formula, case, method, remark, result
(2×1)-reconstructed Si(100) carrying one F on every dimer atom, "etch step (*Si)2(*SiF)Si• + CF4(g) → (*Si)2(*SiF)SiF + CF3(g) (the dangling bond taking F from CF4), 1.18 nm² cell", RPBE//r2SCAN+rVV10, not checked against measurements, "E_ads of the reactant prior to reaction (more negative = stronger binding) 0.20 eV; reaction energy ΔE = E(separated products) − E(separated reactants) -0.18 eV; final-state energy before desorption, relative to the separated reactants 0.05 eV; E_des of the gaseous product -0.23 eV"
hydroxylated α-cristobalite SiO₂(101) surface with a single-silanol density of 4.9 OH/nm², "etch step (*CH2)2(*O)SiF + H2O(g) → (*CH2)(*O)SiF(OH) + *CH3 (H2O breaking the Si-C back bond; CH2 in place of two of the site's O neighbours), 1.63 nm² cell", r2SCAN+rVV10, not checked against measurements, E_ads of the reactant prior to reaction (more negative = stronger binding) -0.61 eV; energy change from the separated reactants to the product -0.64 eV
otherwise H-terminated Si(001)-(2×1) with a top layer of Ge, "reaction B2H6(g) → BH3* + BH3(g) (dissociative adsorption) at the two atoms of one dimer (bare Ge and bare Ge), 2.36 nm² cell", ωB97M-V//r2SCAN+rVV10, not checked against measurements, "adsorption energy before reaction, E(adsorbed) − E(separated) -0.43 eV; net reaction energy including product desorption, from separated reactants to separated products 0.40 eV"